Calculated properties

Formula	Space group	System	Theory	Remark	Result
Bi2InO4F	C2/m	-	HSE06+BSE	-	reflectance at 589 nm 18.78 %; refractive index at 589 nm 2.530
ZrRuSi	P-62m	-	vdW-DF-C09	doubtful: it includes the strain energy of another functional's geometry	energy of formation -1.0 eV per atom
tetragonal YRh2P2	P4/nmm, No. 129	-	DFT (r2SCAN)	-	volume 16 Å³ per atom
monoclinic C4O2Se4	P21/c, No. 14	(010) plane strained biaxially by +1.5%	rVV10	-	energy relative to the unstrained cell 1.159 meV/atom; mean in-plane stress, positive in tension 0.613 GPa
orthorhombic Ge3Se2S	Amm2, No. 38	-	DFT (r2SCAN)	-	density of states within about 0.2 eV of the Fermi level 0.067 states/eV per atom
Ge2BiSc3Te8	Pm	-	rev-vdW-DF2	-	calculated band gap 0.0 eV
CdBr2 (cadmium bromide)	-	two-dimensional (2D) nanosheet, uniaxial strain ε_yy = -1%, y in-plane and ⊥ shortest lattice vector	DFT (r2SCAN)	-	ionization potential 7.6 eV
hexagonal LuAu2	P6/mmm, No. 191	uniaxially strained by +1.2% along [0001]	DFT (PBEsol)	-	density of states within about 0.2 eV of the Fermi level 0.613 states/eV per atom; mean Fermi velocity 5.918 10⁵ m/s; energy relative to the unstrained cell 1.041 meV/atom; uniaxial stress, positive in tension 1.393 GPa
orthorhombic SnBrCl	Cmmm, No. 65	-	DFT (PBEsol)	-	hole mass (harmonic mean over directions) 0.620 m_e
RbKP6	P4/nbm	-	hybrid DFT (HSE06)	-	volume 34 Å³ per atom
hexagonal SrGa2P2	P63/mmc, No. 194	at the lattice parameters of SrAl2P2	DFT (LDA)	doubtful: the gap is so narrow that the bands may be crossed or inverted	calculated band gap 0.1 eV
rhombohedral PbZnSSe	R3m, No. 160	pressure: 0.5 GPa	r2SCAN+rVV10	-	volume 27 Å³ per atom